Task: estimate the DD-RSH-CAM result for a W interstitial defect in cubic zinc monoselenide.
Answer: distance from the W atom to its nearest neighbour, Se (charge +3) 2.72 Å, distance from the W atom to its nearest neighbour, Zn (charge +2) 2.62 Å, distance from the W atom to its nearest neighbour, Zn (charge +1) 2.60 Å and distance from the W atom to its nearest neighbour, Zn (charge 0) 2.59 Å

Q: What does r²SCAN+rVV10 give for a W-on-Ge substitution in cristobalite-like germanium(IV) selenide in #122 (remark: this charge state isn't settled)?
A: The distance from the W atom to its nearest neighbour, Se (charge -2) is 2.37 Å and the displacement of the W atom from the lattice site (charge -2) is 0.37 Å.